- Ti2Rh in I4/mmm, No. 139, Hf_Rh center, 1-in-9 replacement: optPBE-vdW electronic density of states near the Fermi level (within about 0.4 eV) 0.960 states/eV per atom
- La5B2N4O2 in P-1, No. 2, F_O center, 1-in-4 replacement: DFT-HSE06 electronic density of states near the Fermi level (within about 0.4 eV) 0.195 states/eV per atom
- La5Si2Te in Fmmm, No. 69, Vac_Te (q = 0) center, 32-site supercell: DFT-r2SCAN (remark: doubtful: this method may have relaxed the cell to another structure than the given one) electronic density of states near the Fermi level (within about 0.4 eV) 1.005 states/eV per atom
- Ta2NbAl9 in I4/mmm, No. 139, Si_Al center (site 4 of 4), 1-in-36 replacement: r²SCAN+rVV10 electronic density of states near the Fermi level (within about 0.4 eV) 0.160 states/eV per atom
- Hf2Ni2BiSb in C2/m: vdW-DF (remark: doubtful: the average over energy may be far from the value at the Fermi level itself, and can even change the other way) electronic density of states near the Fermi level (within about 0.4 eV) 0.594 states/eV per atom
- ZrVPt6 in P4/mmm, No. 123, Va_Pt (q = 0) center (next to 8 Pt, 2 V and 2 Zr), 32-site supercell: DFT-PBEsol electronic density of states near the Fermi level (within about 0.4 eV) 0.744 states/eV per atom, spin polarization near EF 63.14 %, total magnetic moment per cell 4.834 μ_B, largest local magnetic moment (spin contribution) 1.388 μ_B
- Heusler ScCu2Ga, W_Sc center, 1-in-8 replacement: OFR2 electronic density of states near the Fermi level (within about 0.4 eV) 0.311 states/eV per atom
- RuAg6Pd2 in Immm, No. 71: optB88-vdW electronic density of states near the Fermi level (within about 0.4 eV) 0.695 states/eV per atom, spin polarization near EF -42.14 %, largest local magnetic moment (spin contribution) 1.405 μ_B
- HfZrN2 in P-6m2, No. 187, Vac_Hf (q = 0) center, 48-site supercell: AM05 electronic density of states near the Fermi level (within about 0.4 eV) 0.262 states/eV per atom
- La2Pt3NiIn2 in P3m1, No. 156, Vac_In (q = 0) center (next to 6 Pt), 32-site supercell: DFT-HSE06 electronic density of states near the Fermi level (within about 0.4 eV) 0.415 states/eV per atom
- TiAgAl2 in P4/mmm, neutral Ti vacancy, 32-atom cell: DFT-HSE06 electronic density of states near the Fermi level (within about 0.4 eV) 0.335 states/eV per atom
- MnZn in P4/mmm: SOGGA electronic density of states near the Fermi level (within about 0.4 eV) 0.762 states/eV per atom, spin polarization near EF -55.11 %, largest local magnetic moment (spin contribution) 3.167 μ_B [experimental value: Mn0.50Zn0.50 (alloy, β1, CsCl type, Pm-3m): ordered moment = 3.4 μB (for Mn, canted, total Mn moment, neutron diffraction)]